DFT results

With AM05, we obtain for Ru3ThSi2 [P6/mmm] (+2% isotropic strain within the (11-20) plane) a density of states within about 0.2 eV of the Fermi energy of 0.707 states/eV per atom.